Simulation summary

crystal	symmetry	case	method	remark	result
beta-Si3N4	-	yttrium substitutional on silicon (Y_Si), charge +1, spin 1, about Cs symmetry, nucleus: N with 2 Si at 1.78 Å, with the most spin	HSE	-	isotropic hyperfine parameter A_iso of ¹⁴N 35.7 MHz; axial part b of the ¹⁴N hyperfine interaction (A∥ = a_iso + 2b) -19.0 MHz; ¹⁴N nuclear quadrupole coupling constant -3.41 MHz; EFG asymmetry parameter η 0.16; site spin magnetisation (Voronoi-cell integration) 1.476 electrons; Ns↑ − Ns↓ in the atom's PAW sphere 0.044 electrons
wurtzite GaN	P63mc	nitrogen-on-gallium antisite (N_Ga), charge -1, spin 1/2, about Cs symmetry, nucleus: N with 3 Ga at 1.85 to 1.86 Å, 2.65 Å from the atom with the most spin	r²SCAN on HSE06 geometries	in a test radical the isotropic part was over 25% off the all-electron value	isotropic hyperfine parameter A_iso of ¹⁴N 15.8 MHz; axial part b of the ¹⁴N hyperfine interaction (A∥ = a_iso + 2b) 3.32 MHz
wurtzite AlN	P63mc	magnesium substitutional on aluminum (Mg_Al), charge 0, spin 1/2, about C3v symmetry, nucleus: N with 4 Al at 1.89 to 1.90 Å, 2.9 Å from the atom with the most spin, mean of 3 alike	r²SCAN on HSE06 geometries	in a test radical the isotropic part was over 25% off the all-electron value	isotropic hyperfine parameter A_iso of ¹⁴N 3.69 MHz; axial part b of the ¹⁴N hyperfine interaction (A∥ = a_iso + 2b) 3.24 MHz